Calculated properties

r²SCAN run on CsHgAlF6 in Imma finished: size of the Al NMR quadrupolar coupling C_Q = 6.45 MHz, highest Al NQR frequency = 1.94 MHz